Calculated properties

HSE06 on r2SCAN geometries run on amorphous InGaZnO4 (cooled at 270 K/ps), O atom (bonded to 1 In and 2 Ga at 1.82 to 2.30 Å), defect-free, quenched sample 8 (remark: such values missed their lab check; a learned potential made the glass) finished: nuclear quadrupole coupling constant C_Q of ¹⁷O = 5.60 MHz